Calculated properties

monoclinic O2Zr (space group No. 14), interstitial N, charge +3, C1 symmetry, atom: the defect's N, with 2 O and 2 Zr as neighbours; r2SCAN meta-GGA; ωE (stiffest axis, all other atoms clamped): 1028 cm-1; ν̃_E (intermediate-stiffness axis, all other atoms fixed): 981 cm-1; Einstein-oscillator wavenumber ν̃_E for one atom vibrating along its axis of smallest force constant in an otherwise rigid lattice: 453 cm-1
bare WC(0001), ending in W, etch step CH3F(g) → CH2 (on 3 W) + F (on 1 W) + H (on 3 W) (CH3F breaking its C-F bond), 0.88 nm² slab cell; RPBE//r2SCAN+rVV10 (remark: not checked against measurements; the saddle may be that of another motion); ΔE‡ relative to the adsorbed state: 1.02 eV; relative energy of the transition state, with the separated reactants as zero: 1.13 eV; reverse activation energy: 2.89 eV; max_(i<j) (Ej − Ei) along the reaction path: 1.13 eV
gas-phase dissociation In(allyl)Me⁺ → In(allyl) + CH3⁺; ωB97M-V//ωB97X-D3(BJ) (remark: not checked against measurements; a structure keeps a stray imaginary mode); dissociation energy at 0 K: 4.71 eV
monoclinic (P21/c) Hf0.5Zr0.5O2 with Sc on 6.25% of the cation sites and compensating vacancies on 1.56% of the O sites, clamped to the polar phase's (001) plane at +1% biaxial strain, in its own lowest orientation, one quasi-random Hf15Zr15Sc2O63 cell; r2SCAN+rVV10 (remark: not checked against measurements); energy difference from the polar Pca2_1 film, E − E_film(Pca2_1): -37.2 meV per formula unit
gas-phase ligand exchange Cu(acac)2 + AlCl3 → Cu(acac)Cl + Al(acac)Cl2, acac: acetylacetonate; PW6B95-D3(BJ) on a saddle from the learned potential OrbMol-v2 (remark: not checked against measurements; DFT didn't confirm this saddle); E_elec(TS) − E_elec(separated reactants) on the doublet surface: -130.5 kJ/mol
gaseous AsH(NMe2)⁻, singlet, anion of: (dimethylamido)hydridoarsenic; ωB97X-D3(BJ); distance from central As to ligand H: 1.556 angstrom; distance between the arsenic and nitrogen atoms: 1.916 angstrom; H–As–N interatomic angle: 95 deg
reaction 2 TaBr5(g) + 13/2 [AlH(CH3)2]2(g) → Ta2Al(s) + 5 Al(CH3)3(g) + 4 Al(CH3)2Br(g) + 3 Al(CH3)Br2(g) + 13/2 H2(g); r2SCAN+rVV10//rev-vdW-DF2 (remark: this method missed its lab check, putting depositions too far uphill); ΔE_rxn (electronic): 0.45 eV; reaction free energy at 200 °C with each gas at 1 bar: -7.20 eV; reaction free energy at 300 °C with each gas at 1 bar: -8.68 eV; reaction free energy at 400 °C with each gas at 1 bar: -10.16 eV
gas-phase reaction Zr(N(CH3)2)4 + cyclo[OSiH2OSiH2] → Zr(OSiH2OSiH2N(CH3)2)(N(CH3)2)3, second reactant: a molecular model of a siloxane ring of two Si; surface modeled: silica; ωB97X-D3(BJ) (remark: the new group bends back onto the metal, which a surface may not allow); product Zr-N distance for the bond that was broken: 2.62 angstrom; MBO(Zr···N) for the cleaved bond in the product: 0.17; length of the newly formed Zr–O bond in the product: 2.02 angstrom; Mayer's bond order for the new zirconium-oxygen bond in the reaction product: 0.75; length of the newly formed Si–N bond in the product: 1.76 angstrom; Mayer's bond order for the new silicon-nitrogen bond in the reaction product: 0.93
single Mo adatom on Cu(100) with 0.25 ML Ir substituted into the top layer; r2SCAN+rVV10 (remark: this method missed its lab check on metal adatoms; functionals disagree on its spin; the added element's arrangement is assumed; one such structure, met by chance); E_ads relative to the isolated atom, incorporated or surface-restructured configuration: -5.096 eV
reaction Zn(N(CH3)2)(C2H5)* → Zn(C2H5)* + N(CH3)2* on Mo(110); optB88-vdW//rev-vdW-DF2 (remark: the same calculation in rev-vdW-DF2 missed its lab check; only an estimate, as no saddle converged); activation barrier relative to the adsorbed reactant: 0.15 eV; saddle-point energy with respect to the gaseous reactant: -2.61 eV
N-substituted t-phase Hf0.5Zr0.5O2 (space group P42/nmc), 3.12% of anion sites N, 1.56% of O sites vacant for charge compensation, zero external stress, random alloy modelled by one Hf16Zr16O61N2 SQS; r2SCAN+rVV10; calculated density: 8.304 g/cc; effective polar phonon wavenumber: 200 cm-1
H atom transfer from adsorbed CH2NH to the Al-terminated Al3Ta(110) surface, leaving CHNH*; harmonic transition-state theory on r2SCAN+rVV10//rev-vdW-DF2 (remark: the same calculation in rev-vdW-DF2 missed its lab check on barriers); log10(kf/s⁻¹) at 200 °C: 3.2; log10(kf/s⁻¹) at 300 °C: 4.9; log10(kf/s⁻¹) at 400 °C: 6.2; log10 of the reaction probability per incident gas molecule at 300 °C: 0.0
TiO2(101) (anatase, clean surface), ordered monolayer of the thiol C11H24OS (R-SH → RS* + H*, R = 11-hydroxyundecyl, H* on a surface anion), coverage 2.58 molecules nm⁻², 1 per surface cell; BEEF-vdW on rev-vdW-DF2 geometries (remark: not checked against measurements; protons moved, so the layer isn't quite the equation's product); grafting energy per molecule from the vapour onto the ungrafted surface (favourable when negative): -1.36 eV
gas-phase dissociative electron attachment e⁻ + Hmmp → CH3OCH2C(CH3)OH + CH3⁻, parent molecule: 1-methoxy-2-methyl-2-propanol; PBE0-D3(BJ)//ωB97X-D3(BJ) (remark: not checked against measurements); thermochemical threshold at 0 K: 3.50 eV
gas-phase dissociative ionization e⁻ + TeMe(NHMe) → TeMe⁺ + NHMe + 2 e⁻; PBE0-D3(BJ)//ωB97X-D3(BJ) (remark: not checked against measurements); thermochemical threshold at 0 K: 10.19 eV
non-crystalline In-Zn oxide of metal composition In:Zn = 2:1, O atom (neighbours In at 2.15 Å (which has 4 O), In at 2.17 Å (6 O), In at 2.17 Å (5 O), In at 2.22 Å (5 O); 3.5 Å from the defect) at an O vacancy (charge +1; the missing O was bonded to 2 In and 1 Zn; nearest metals Zn at 2.0 Å, In at 2.0 Å, In at 2.0 Å, In at 3.6 Å and Zn at 3.6 Å); r2SCAN meta-GGA (remark: a learned potential made the glass; the structure isn't a minimum in HSE06; it may ionize in a larger cell; this form is never the stable one in HSE06); site-projected s spin magnetisation (PAW sphere): 0.004 electrons; p spin population ρp inside the atom's PAW sphere: 0.043 electrons